Computed values

Formula & Symmetry & System & Functional & ΔE_sub [eV] \\
\hline
MgSiO3 ilmenite & - & Te on the Si site, 1/8 substitution & GGA-PBEsol & 7.76 \\
ZnCd5S6 & Pm, no. 6 & In on the Cd site (site 1 of 5), 1/20 substitution & SevenNet-0 (machine-learned potential) & -0.17 \\